Computed values

PBE run on ReMoO6 (P4/nmm) (remark: doubtful: it includes the strain energy of another functional's geometry) finished: ΔE vs. P4212 order = -13.21 meV per atom